Simulation summary

crystal	space group	system	method	remark	E_form [eV]
Ta4MnS8	P63/mmc	neutral Ta vacancy (site 2 of 2), 26-atom cell, from the pure elements	DFT-PBE	-	4.59
monoclinic SiGe	Pm	neutral vacancy on the Ge sublattice (V_Ge) (site 3 of 4), germanium-rich, 32 atoms/cell	DFT (LDA)	doubtful: it includes the strain energy of another functional's geometry	3.32
monoclinic HfTi5N6	C2/m	neutral vacancy on the Ti sublattice (V_Ti) (site 2 of 3), 24-site supercell, all Δμ = 0 relative to the elemental phases	DFT-r2SCAN	doubtful: it includes the strain energy of another functional's geometry	3.39
tetragonal BiCuSeO	P4/nmm	neutral vacancy on the Cu sublattice (V_Cu), 32-site supercell, all Δμ = 0 relative to the elemental phases	PET-OMat-S+D3(BJ) (machine-learned potential)	-	0.17
trigonal ScGe2SbTe5	P3m1	neutral vacancy on the Sb sublattice (V_Sb), 36-site supercell, all Δμ = 0 relative to the elemental phases	PET-OMat-S (machine-learned potential)	doubtful: it includes the strain energy of another functional's geometry	0.80
trigonal In4Se3S	P3m1	neutral vacancy on the In sublattice (V_In) (site 2 of 4), 32-site supercell, all Δμ = 0 relative to the elemental phases	PBE+D3	doubtful: it includes the strain energy of another functional's geometry	2.40
Na2H	P-3m1	neutral Na vacancy, 27-atom cell, H-rich	DFT (LDA)	-	0.09
rhombohedral MgZnSe2	R3m	neutral vacancy on the Se sublattice (V_Se) (next to 3 Mg and 1 Zn), 28-site supercell, all Δμ = 0 relative to the elemental phases	DFT-PBE	doubtful: it includes the strain energy of another functional's geometry	3.27
monoclinic In2GaAlO6	Cm	neutral vacancy on the O sublattice (V_O) (site 1 of 6), 30-site supercell, all Δμ = 0 relative to the elemental phases	DFT (LDA)	doubtful: it includes the strain energy of another functional's geometry	4.61
orthorhombic Al6P2AsSb3	Pmm2	neutral vacancy on the Al sublattice (V_Al) (site 6 of 6), 48-site supercell, all Δμ = 0 relative to the elemental phases	DFT-PBEsol	-	3.02
monoclinic W2MoS6	Cm	neutral vacancy on the S sublattice (V_S) (site 5 of 6), 36-site supercell, all Δμ = 0 relative to the elemental phases	MACE-MPA-0 (machine-learned potential)	doubtful: it includes the strain energy of another functional's geometry	2.91
orthorhombic Ti2AlN	Cmcm	neutral vacancy on the N sublattice (V_N), -0.5% biaxial strain in the (10-10) plane of the ordered structure, 32-atom supercell, referenced to the pure elements	DFT-PBEsol	-	4.98
rhombohedral GaAl5N6	R3	neutral antisite Ga on the Al sublattice (Ga_Al) (site 3 of 3), 48-site supercell, all Δμ = 0 relative to the elemental phases	revPBE+D3(BJ)	doubtful: it includes the strain energy of another functional's geometry	1.84
WS2	-	neutral W vacancy in a sheet, 36-atom cell, W-rich	DFT-PBE	doubtful: it includes the strain energy of another functional's geometry	6.70
rhombohedral NaSbTe2	R-3m	neutral Te interstitial (Te_i), 28-site supercell, all Δμ = 0 relative to the elemental phases	LAK	doubtful: it includes the strain energy of another functional's geometry	2.50
HfZrTi2N4	C2/m	neutral Zr vacancy, 32-atom cell, from the pure elements	DFT-PBEsol	-	2.75
trigonal NbWMo2S8	P3m1	neutral antisite W on the Mo sublattice (W_Mo) (site 2 of 2), 36-site supercell, all Δμ = 0 relative to the elemental phases	rev-vdW-DF2	doubtful: it includes the strain energy of another functional's geometry	0.02
tetragonal Y2RhZn	P4/mmm	neutral vacancy on the Rh sublattice (V_Rh), 32-site supercell, all Δμ = 0 relative to the elemental phases	DFT-PBE	-	1.88
TiNbCN	P-6m2	neutral Nb vacancy (next to 5 C), 36-atom cell, from the pure elements	rev-vdW-DF2	doubtful: it includes the strain energy of another functional's geometry	4.67
Ge4S2SeTe	-	neutral antisite Ge on the Te sublattice (Ge_Te) in a sheet, 32-site supercell, all Δμ = 0 relative to the elemental phases	r²SCAN+rVV10	doubtful: it includes the strain energy of another functional's geometry	1.96
ZrSeF2	P4/mmm	neutral Se interstitial, 32-atom cell, from the pure elements	DFT (LDA)	doubtful: it includes the strain energy of another functional's geometry	-0.02
tetragonal KZn4As3	P4/mmm	neutral vacancy on the K sublattice (V_K), 32-site supercell, all Δμ = 0 relative to the elemental phases	DFT-r2SCAN	-	2.23
monoclinic NaReO4	C2/c	neutral vacancy on the Na sublattice (V_Na), 24-site supercell, all Δμ = 0 relative to the elemental phases	PET-OMat-S (machine-learned potential)	-	4.68
rhombohedral Al4P3As	R3m	neutral antisite Al on the P sublattice (Al_P) (site 2 of 3), 32-site supercell, all Δμ = 0 relative to the elemental phases	SevenNet-l3i5 (machine-learned potential)	-	3.31
trigonal In2GaP3	P3m1	neutral vacancy on the In sublattice (V_In) (site 2 of 2), 24-site supercell, all Δμ = 0 relative to the elemental phases	MACE-MPA-0+D3(BJ) (machine-learned potential)	-	2.91
monoclinic GeSSe	C2	neutral antisite Se on the S sublattice (Se_S), 36-site supercell, all Δμ = 0 relative to the elemental phases	SevenNet-l3i5+D3(BJ) (machine-learned potential)	-	0.30
trigonal GeSi2C2Sn	P3m1	neutral vacancy on the C sublattice (V_C) (next to 4 Si), 24-site supercell, all Δμ = 0 relative to the elemental phases	AM05	doubtful: it includes the strain energy of another functional's geometry	-0.87
C40 MoSi2	-	neutral vacancy on the Mo sublattice (V_Mo), silicon-rich, 27 atoms/cell	DFT (LDA)	doubtful: it includes the strain energy of another functional's geometry	1.82
monoclinic TiNb2TaC4	P2/m	neutral antisite Ta on the Nb sublattice (Ta_Nb) (site 2 of 2), 32-site supercell, all Δμ = 0 relative to the elemental phases	MACE-MPA-0 (machine-learned potential)	-	-0.25
willemite-II Si3N4	-	neutral antisite Si on the N sublattice (Si_N), silicon-rich, 28 atoms/cell	MACE-MPA-0 (machine-learned potential)	-	4.66
orthorhombic MgZnO2	Cmmm	neutral vacancy on the O sublattice (V_O) (site 1 of 2), 32-site supercell, all Δμ = 0 relative to the elemental phases	SevenNet-l3i5+D3(BJ) (machine-learned potential)	-	5.19
orthorhombic WRuIr2O8	Cmmm	neutral vacancy on the O sublattice (V_O) (next to 1 Ir, 1 Ru and 1 W), 24-site supercell, all Δμ = 0 relative to the elemental phases	DFT-PBE	-	3.37